DFT results

TiN (space group Fm-3m) (under a constant hydrostatic tension of 2 GPa, in tension along [111], other stresses relaxed, stress and strain counted from the hydrostatic state) was studied in r2SCAN meta-GGA (remark: past the first instability in r2SCAN), where its minimum Ti–N distance at maximum stress among atoms that are neighbors in the unstrained crystal equals 2.41 Å and its length of the longest original Ti–N bond at the stress maximum equals 2.41 Å.